Computed values

B3CrFe (Cmcm); DFT (r2SCAN); abs. cross section per particle volume (small sphere in water, 400–700 nm): 13 μm²/μm³; abs. cross section per particle volume (small sphere in water, 700–1350 nm): 4.3 μm²/μm³
SrMg6Cu2 (P4/mmm); DFT (r2SCAN); abs. cross section per particle volume (small sphere in water, 400–700 nm): 12 μm²/μm³; abs. cross section per particle volume (small sphere in water, 700–1350 nm): 2.3 μm²/μm³